First-principles data

With DFT (LDA), we obtain for Pt2Sn2S7Se (P3m1) (-2.25% equibiaxial strain in (0001), other strain components zero) a conduction-band effective mass of 0.35 m_0.

Calculations on K4AlTaCl12 (R-3m) (+2.4% biaxial strain in the (10-10) plane) with DFT-PBEsol (remark: doubtful) yield a conduction-band effective mass of 1.72 m_0.

Calculations on TaLaMg2N4 (I-4m2) with DFT-PBE yield a conduction-band effective mass of 0.23 m_0.

With GFN1-xTB (tight binding), we obtain for Mo3WS8 (Pmm2) (-2% (010) biaxial strain) (remark: doubtful: it relaxed to a cell whose proportions differ from the given one's by over 8%) a conduction-band effective mass of 0.97 m_0.

With DFT-PBE, we obtain for SnS2 (Fd-3m) a conduction-band effective mass of 0.44 m_0.

Calculations on Mg4HfTiO8 (C2/m) with DFT (r2SCAN) (remark: doubtful) yield a conduction-band effective mass of 2.02 m_0.

With DFT-PBEsol, we obtain for In2Sc3N5 (R-3m) (at 2 GPa) a conduction-band effective mass of 0.59 m_0.

Calculations on WPb3O5BrCl (Cmcm) with DFT-PBE yield a conduction-band effective mass of 1.70 m_0.

With optB88-vdW, we obtain for YSc2In2N5 (Imm2) (-1% biaxial strain in the (001) plane) a conduction-band effective mass of 0.28 m_0.

With DFT-PBE, we obtain for Zn3CdO4 (Cm) a conduction-band effective mass of 0.08 m_0.

Calculations on CaSeO4 (F-43m) with DFT-PBEsol yield a conduction-band effective mass of 0.42 m_0.

With DFT-PBE, we obtain for Y2O3 (P2_1/m) (+0.75% (010) biaxial strain) a conduction-band effective mass of 1.00 m_0.

With DFT-PBE, we obtain for W2ZnCdO8 (P2) (+2.4% uniaxial strain parallel to [100]) a conduction-band effective mass of 1.62 m_0.

Calculations on Pb2MgSr2O7 (P-42_1m) with DFT (r2SCAN) yield a conduction-band effective mass of 0.42 m_0.

Calculations on Mn2Ca3O7 (Cmcm) with DFT (r2SCAN) yield a conduction-band effective mass of 0.62 m_0.

Calculations on Zr2SiGeO8 (Pmmm) (-0.5% (010) biaxial strain) with DFT-PBEsol yield a conduction-band effective mass of 0.42 m_0.